Crystal & Symmetry & Theory & Result \\
\hline
lanthanum cobalt aluminum oxide La$_2$CoAlO$_6$ & R-3 & r2SCAN+U & heat of formation -3.13 eV atom⁻¹ \\
KAs$_4$O$_6$I & P6/mmm & vdW-DF3-opt2 & total magnetic moment per atom 0.00 μB/atom \\